Simulation summary

## Sc5Zr4N10 in C2/m
r²SCAN results
ε_2 at 0.5 eV excluding the intraband (Drude) term: 14
ε_2 at 0.75 eV excluding the intraband (Drude) term: 4.4
ε_2 at 1 eV excluding the intraband (Drude) term: 2.2
ε_2 at 1.25 eV excluding the intraband (Drude) term: 1.5
ε_2 at 1.5 eV excluding the intraband (Drude) term: 1.3
ε_2 at 2 eV excluding the intraband (Drude) term: 1.6

## LaNi2Zn4 in P4_2/mnm
r²SCAN results
ε_2 at 0.5 eV excluding the intraband (Drude) term: 64
ε_2 at 0.75 eV excluding the intraband (Drude) term: 44
ε_2 at 1 eV excluding the intraband (Drude) term: 36
ε_2 at 1.25 eV excluding the intraband (Drude) term: 27
ε_2 at 1.5 eV excluding the intraband (Drude) term: 27
ε_2 at 2 eV excluding the intraband (Drude) term: 21

## Ca2Ir4Ge3Si in P-4m2
r²SCAN results
ε_2 at 0.5 eV excluding the intraband (Drude) term: 57
ε_2 at 0.75 eV excluding the intraband (Drude) term: 45
ε_2 at 1 eV excluding the intraband (Drude) term: 37
ε_2 at 1.25 eV excluding the intraband (Drude) term: 29
ε_2 at 1.5 eV excluding the intraband (Drude) term: 25
ε_2 at 2 eV excluding the intraband (Drude) term: 15

## Ni5Al3 in Cmmm
r²SCAN results
ε_2 at 3 eV excluding the intraband (Drude) term: 8.6
ε_2 at 5 eV excluding the intraband (Drude) term: 11

## YTiRu2 in P4/mmm
r²SCAN results
ε_2 at 0.5 eV excluding the intraband (Drude) term: 25
ε_2 at 0.75 eV excluding the intraband (Drude) term: 21
ε_2 at 1 eV excluding the intraband (Drude) term: 12
ε_2 at 1.25 eV excluding the intraband (Drude) term: 19
ε_2 at 1.5 eV excluding the intraband (Drude) term: 17
ε_2 at 2 eV excluding the intraband (Drude) term: 25

## TaNbB2 in Amm2
r²SCAN results
ε_2 at 3 eV excluding the intraband (Drude) term: 13
ε_2 at 5 eV excluding the intraband (Drude) term: 13

## HfNbAl6 in P4/mmm
r²SCAN results
ε_2 at 3 eV excluding the intraband (Drude) term: 26
ε_2 at 5 eV excluding the intraband (Drude) term: 15

## Pa2NpO6 in P-3m1
r²SCAN+U results
ε_2 at 3 eV excluding the intraband (Drude) term: 0.52
ε_2 at 5 eV excluding the intraband (Drude) term: 4.4

## V3Si2 in P4/mbm
r²SCAN results
ε_2 at 3 eV excluding the intraband (Drude) term: 14
ε_2 at 5 eV excluding the intraband (Drude) term: 9.2

## Mg2ZrIr3 in Cmmm
r²SCAN results
ε_2 at 3 eV excluding the intraband (Drude) term: 12
ε_2 at 5 eV excluding the intraband (Drude) term: 11

## Sc3AuGe3 in C2/m
r²SCAN results
ε_2 at 0.5 eV excluding the intraband (Drude) term: 63
ε_2 at 0.75 eV excluding the intraband (Drude) term: 53
ε_2 at 1 eV excluding the intraband (Drude) term: 26
ε_2 at 1.25 eV excluding the intraband (Drude) term: 17
ε_2 at 1.5 eV excluding the intraband (Drude) term: 16
ε_2 at 2 eV excluding the intraband (Drude) term: 18

## Y2PtZn5 in Cmcm
r²SCAN results
ε_2 at 3 eV excluding the intraband (Drude) term: 7.3
ε_2 at 5 eV excluding the intraband (Drude) term: 6.9

## Zr2AgC in Cmcm
r²SCAN results
ε_2 at 0.5 eV excluding the intraband (Drude) term: 54
ε_2 at 0.75 eV excluding the intraband (Drude) term: 34
ε_2 at 1 eV excluding the intraband (Drude) term: 24
ε_2 at 1.25 eV excluding the intraband (Drude) term: 26
ε_2 at 1.5 eV excluding the intraband (Drude) term: 23
ε_2 at 2 eV excluding the intraband (Drude) term: 17

## Ag2InGa3 in R-3m
r²SCAN results
ε_2 at 3 eV excluding the intraband (Drude) term: 9.7
ε_2 at 5 eV excluding the intraband (Drude) term: 1.7

## CaGaSi in P6_3/mmc
r²SCAN results
ε_2 at 0.5 eV excluding the intraband (Drude) term: 23
ε_2 at 0.75 eV excluding the intraband (Drude) term: 25
ε_2 at 1 eV excluding the intraband (Drude) term: 13
ε_2 at 1.25 eV excluding the intraband (Drude) term: 8.0
ε_2 at 1.5 eV excluding the intraband (Drude) term: 7.2
ε_2 at 2 eV excluding the intraband (Drude) term: 7.7

## YPdPt4 in P-6m2
r²SCAN results
ε_2 at 3 eV excluding the intraband (Drude) term: 12
ε_2 at 5 eV excluding the intraband (Drude) term: 6.4